First-principles data

Calculations on Al6Co5Fe5Si4 in I-4, no. 82 with r2SCAN meta-GGA yield a bulk elastic modulus of 231 GPa.
Calculations on Fe4CoNi in C2/m (start: PBEsol) with G0W0 from PBEsol yield an inelastic lifetime τ of 2 eV electrons from PBEsol-based G0W0 of 3.0 fs, an electron IMFP at 2 eV from PBEsol-based G0W0 of 1.0 nm, a G0W0/PBEsol hot-hole lifetime at 2 eV of 3.0 fs, a hot-hole inelastic scattering length at 2 eV by G0W0 starting from PBEsol of 0.5 nm, an electron IMFP at 5 eV from PBEsol-based G0W0 of 1.1 nm and an IMFP of majority-spin electrons relative to minority-spin electrons at 2 eV (single-shot GW, PBEsol orbitals) of 30.1.
With r2SCAN meta-GGA, we obtain for Sr2ZrTi(BO3)4 in R-3 a crystal density of 3.89 g cm⁻³, an energy relative to competing phases of 11 meV per atom and a cohesive energy per atom of 6.75 eV per atom.
Calculations on AlCuSi2As4 in I-4, no. 82 (gap: G0W0, wavelength: 365, period: 100, width: 30, height: 150) with Meep, on r2SCAN with the gap of G0W0 from r2SCAN yield a wire-grid PER at 365 nm of 36.2 dB and a TM transmittance of the wire-grid polarizer at 365 nm of 62 %.